DFT results

crystal & space group & system & theory & remark & result \\
\hline
the reaction Rh(hfac)(CO)2* → Rh(CO)2* + hfac* on Rh(111) precovered with 2.5 CH3 per nm² & - & 1.57 nm² cell, hfac: hexafluoroacetylacetonate & harmonic transition-state theory on rev-vdW-DF2 & this method missed its lab check on clean surfaces' barriers; the barrier may be too high, as the path starts above the reactants' lowest state; the search may have missed a lower arrangement of the layer; may be too fast, as any rise to the separated fragments isn't counted & log10 of the forward rate constant in s⁻¹ at 200 °C 3.5; log10 of the forward rate constant in s⁻¹ at 300 °C 5.3; log10 of the forward rate constant in s⁻¹ at 400 °C 6.6; log10 of the unblocked reaction probability per gas-surface encounter at 300 °C (no blocking by the layer) 0.0 \\
the reaction RuOF4* → RuF4* + O* on Ru(0001) precovered with 7.9 NH per nm² & - & 1.02 nm² cell & harmonic transition-state theory on rev-vdW-DF2 & this method missed its lab check on clean surfaces' barriers; the layer rearranges into a higher form than its reference, and a lower one may exist; may be too fast, as any rise to the separated fragments isn't counted & log10 of the forward rate constant in s⁻¹ at 200 °C 6.8; log10 of the forward rate constant in s⁻¹ at 300 °C 8.0; log10 of the forward rate constant in s⁻¹ at 400 °C 8.8; log10 of the unblocked reaction probability per gas-surface encounter at 300 °C (no blocking by the layer) 0.0 \\
α-Al$_{2}$O$_{3}$ & R$\bar{3}$c & (Hf$_{\mathrm{Al}}$–V$_{\mathrm{O}}$) defect complex, charge -2, spin 1/2, about C1 symmetry, nucleus: Al with 3 O at 1.92 to 2.08 Å, 2.63 Å from the atom with the most spin & PBEsol on HSE06 geometries & the isotropic part lacks core polarization & isotropic ²⁷Al HFCC 306 MHz; ²⁷Al anisotropic hyperfine constant b (A∥ = a + 2b) 14.1 MHz \\
monoclinic ZrO$_{2}$ & P2$_{1}$/c & (Ge$_{\mathrm{Zr}}$–Ti$_{\mathrm{Zr}}$) defect complex, charge -2, atom: Ti with 7 O at 1.85 to 2.37 Å, part of the defect & r2SCAN ΔSCF & such values missed their lab check, which had only other elements; less sure, as charge may have moved towards the hole & ΔE$_{B}$(Ti 2p) relative to Ti_Zr (q = 0) -1.10 eV; final-state component of the Ti 2p CLS (vs. Ti_Zr with q = 0) -0.46 eV \\
elementary step Mo((CH$_{3}$)$_{3}$CN)2Cl$_{2}$* → Mo((CH$_{3}$)$_{3}$CN)2Cl* + Cl* on an H-precovered (11.4 nm⁻²) Mo(110) slab & - & lateral cell area: 1.75 nm² & harmonic transition-state theory on RPBE//rev-vdW-DF2 & the barrier may be too high, as the path starts above the reactants' lowest state; may be too fast, as any rise to the separated fragments isn't counted & log10 of the forward rate constant in s⁻¹ at 200 °C 6.3; log10 of the forward rate constant in s⁻¹ at 300 °C 7.4; log10 of the forward rate constant in s⁻¹ at 400 °C 8.2; log10 of the unblocked reaction probability per gas-surface encounter at 300 °C (no blocking by the layer) -6.3 \\
interstitial H in a non-crystalline In-Si-Zn mixed oxide (In:Si:Zn = 3:1:2 by moles of metal) & - & site mean & r2SCAN + transition-state theory & a learned potential made the glass; not checked against measurements; in r2SCAN it would probably ionise first at some sites & order of magnitude (log10) of the per-second rate of the lowest-barrier H hop among the metals at 100 °C, charge state -1 1.6; order of magnitude (log10) of the per-second rate of the lowest-barrier H hop among the metals at 250 °C, charge state -1 4.9; order of magnitude (log10) of the per-second rate of the lowest-barrier H hop among the metals at 400 °C, charge state -1 6.7 \\
GaN & - & B$_{\mathrm{i}}$, defect charge of +1 & r2SCAN + T-matrix & not checked against measurements; the defect's scattering is probably a little low; a charged defect's resonance can depend on the cell's size & lowest phonon scattering resonance frequency (sharp or broad) from phase-shift analysis 4.0 THz \\
a-HfO$_{2}$ (6.7 OH/nm²) & - & Cl atom (in Cl2Hf; bonded to Hf; accepting an H bond from O) of the adsorbed product of the step O-H* + O-HfCl3* → (O)2HfCl2* + HCl (earlier: HfCl4 binds at O-H and loses Cl as HCl), at a coverage of 0.84/nm² & r2SCAN ΔSCF on r2SCAN+rVV10 geometries & its lab check passed, but had no case like this; one small patch, and a learned potential made the glass; the product may have lower forms & BE(Cl 2p3/2) relative to E$_{vac}$ of the surface prior to adsorption (single-line experimental calibration) 203.01 eV \\